{"compound": "Be₃As₂O₈", "space_group": "#15", "method": "r²SCAN", "m_e* at 17° from [101] [m0]": 0.53, "m_e* along b [m0]": 0.56, "m_e* at 15° from [10−1] [m0]": 0.62}